Task: estimate the DFT (PBEsol) result for substitutional Al on the Sn site in RhSn2 (space group Fm-3m, no. 225) (1 in 16).
Answer: ΔE_sub -0.14 eV

Task: estimate the HSE06 hybrid DFT result for a neutral missing O atom in LaAg2O4 (space group C2/c, no. 15) (28-atom cell) (remark: doubtful: the run may have ended in a false, metastable or unconverged electronic or spin state).
Answer: density of states N(E) averaged over approximately EF ± 0.4 eV 0.199 states/eV per atom